Calculated properties

Crystal  Symmetry  System  Functional  Remark  Result
(010)-oriented β-Ga2O3 with a hydroxylated surface (terminal OH: 5.8 × 10¹⁴ cm⁻², bridging OH: 5.8 × 10¹⁴ cm⁻²)  -  reacted Hf(NMe2)4 (turned into C8H26HfN4 (with H2 from the slab, on O)), coverage 0.73 per nm²  r²SCAN on r²SCAN+rVV10 geometries  other products may be lower  ΔVL on adsorption with respect to the adsorbate-free substrate -0.74 eV
gaseous TeF2  -  name: tellurium difluoride  binary-encounter-Bethe (BEB) theory on G0W0 levels//ωB97X-D3(BJ)  not checked against measurements  70 eV total electron ionisation (EI) cross-section 6.70 Å²; 100 eV total electron ionisation (EI) cross-section 6.72 Å²; 200 eV total electron ionisation (EI) cross-section 5.64 Å²; 500 eV total electron ionisation (EI) cross-section 3.49 Å²; 1000 eV total electron ionisation (EI) cross-section 2.16 Å²
W substituting for Cu at the Σ5 (210)[001] symmetric tilt grain boundary in fcc Cu  -  one W atom per 0.14 nm² of boundary, pulled along its normal at 0 K with the lateral lattice held, 30-site bicrystal 3.6 Å across at its narrowest with boundaries 12 Å apart, strain counted from the clean bicrystal's length, tension positive  RPBE  -  stress along the loading direction at 18% strain 16.0 GPa; stress along the loading direction at 21% strain 16.6 GPa; stress along the loading direction at 24% strain 16.6 GPa
CuCl2(s)  C2/m  etch reaction CuCl2(s) + 2 CH3COOH(g) → Cu(CH3COO)2(g) + 2 HCl(g)  HSE06-D3(BJ)//r²SCAN+rVV10  only r2SCAN+rVV10 has a lab check's verdict  energy of the overall reaction per atom removed 2.22 eV
elementary step Al(C2H5)3* → Al(C2H5)2* + C2H5* on CoAl(110) (Al/Co termination) precovered with 2.2 CH2CHCH2 per nm²  -  0.91 nm² cell  optB88-vdW//rev-vdW-DF2  the same calculation in rev-vdW-DF2 missed its lab check on clean surfaces' barriers; an adsorbed state may be short-lived; no saddle, as the path falls straight to the products  peak energy of the proposed reaction pathway with respect to the adsorbed reactant 0.21 eV
elementary step SiH2I2(ads) → SiHI2(ads) + H(ads) on CO-precovered (5.7 nm⁻²) δ-Ni2Si(100) with Ni termination, indexed in the b < a < c setting  -  1.05 nm² cell  harmonic transition-state theory on optB88-vdW//rev-vdW-DF2  the same calculation in rev-vdW-DF2 missed its lab check on clean surfaces' barriers; the layer rearranges into a higher form than its reference, and a lower one may exist; it may split as it lands; no saddle was found on the path  log10 k_fwd (s⁻¹) at 200 °C 12.9; log10 k_fwd (s⁻¹) at 300 °C 13.0; log10 k_fwd (s⁻¹) at 400 °C 13.1
amorphous SiO2 surface model (OH coverage = 4.1 nm⁻²)  -  band of the Si-O stretch of OH bonded to Si (mixed with the bend of OH bonded to Si; motion of the slab's own bonds; the higher in wavenumber of 2 such; one mode per cell) at the reacting site before the step O-SiHCl2* + H2O → O-SiHCl(OH)* + HCl (earlier: SiHCl3 binds at O-H and loses Cl as HCl), 1.5 nm² cell  rev-vdW-DF2  such values missed their lab check in r2SCAN+rVV10; one small patch, and a learned potential made the glass  band position (harmonic approximation) 1042 1/cm
Ti2AlC  P6_3/mmc  N_i, most stable site, N next to 3 Al and 2 Ti, N taken from N2 gas  RPBE on rescaled r²SCAN geometries  not checked against measurements  energy of solution ΔE_sol (ZPE not included) -0.81 eV; impurity solution energy after r2SCAN zero-point correction -0.78 eV
4H-SiC  P6_3mc  nearest-neighbor C_i–C_i pair, 4H polytype, charge +1, Cs symmetry, local vibrational mode: the 4th highest of 4, mostly of atoms other than the defect's C and C, in a phonon gap  DFT (r2SCAN)  its lab check passed, but had no case like this  harmonic wavenumber ν̃ 688 1/cm; harmonic wavenumber for ¹²C → ¹³C isotopic substitution at both C sites of the defect 686 1/cm; wavenumber ν̃ in the harmonic approximation (C-13 replacing one C-12 atom 1.43 Å away from the defect's C) 677 1/cm
gas-phase dissociative ionization e⁻ + WO2(NEt2)2 → WO(NEt2)2⁺ + O + 2 e⁻  -  -  B2GP-PLYP-D3(BJ)//ωB97X-D3(BJ)  not checked against measurements  thermochemical onset at 0 K 13.37 eV
gaseous MoO2Cl2(thf)  -  name: dichlorodioxo(tetrahydrofuran)molybdenum  ωB97X-D3(BJ)  -  zero point energy (ZPE) 3.537 eV
gaseous FeCl2(CO)2  -  name: dicarbonyldichloroiron  binary-encounter-Bethe (BEB) theory on Hartree-Fock orbitals with an ωB97M-V threshold  not checked against measurements  10 eV total electron ionisation (EI) cross-section 0.0158 Å²; 12 eV total electron ionisation (EI) cross-section 0.172 Å²; 15 eV total electron ionisation (EI) cross-section 1.73 Å²
Si(100)-(2×1), with one H on each dimer atom  -  N atom (in C5H12CuNO; bonded to 3 C and Cu) of the adsorbed product of the step Si-H* + Cu(dmap)2 → Si-Cu(dmap)* + Hdmap (dmap = 1-dimethylamino-2-propoxo), coverage 0.85 per nm²  HSE06 ΔSCF on r²SCAN+rVV10 geometries  not checked against measurements; the product may have lower forms  N 1s core-level shift with respect to N bound to 3 H atoms in gaseous NH3 -0.85 eV
AlH2(N(CH3)3) on the Al-terminated NiAl(100) surface  -  -  optB88-vdW//rev-vdW-DF2  the same calculation in rev-vdW-DF2 missed its lab check  E_form using solid Al and CH4, NH3 and H2 gases as references 0.25 eV
rutile GeO2  P42/mnm  Cu on Ge's site, charge +1, spin 2, about C2v symmetry, nucleus: O with 3 Ge at 1.89 to 1.90 Å, 3.43 Å from the atom with the most spin, mean of 4 alike  DD-PBE0 on HSE06 geometries  -  ¹⁷O A_iso -0.71 MHz; ¹⁷O anisotropic HFCC A_aniso (A∥ = A_iso + 2A_aniso) -1.40 MHz; oxygen-17 quadrupole coupling constant (QCC) 7.79 MHz; Voronoi atomic spin population ρ 0.028 electrons
Si3Ge:C (P-4m2, [C] = 1.9×10²⁰ cm⁻³, 1.56% of Ge sites)  -  ordered alloy, periodic array of neutral dopants, at the undoped r2SCAN lattice  DFT (r2SCAN)  not checked against measurements  average relative change in lattice parameter for an unconstrained cell -0.177 %; (c − c₀)/c₀ expected on cell optimisation -0.184 %; lattice strain perpendicular to the c axis upon cell relaxation -0.173 %; solute lattice expansion coefficient (linear strain per solute number density) -9.38 Å^3; theoretical shift in band-gap energy when only the dopants' lattice strain is included -0.011 eV